First-principles data

HfScW2Mo2 [Imm2] by AM05 → calculated VBM–CBM gap 0.00 eV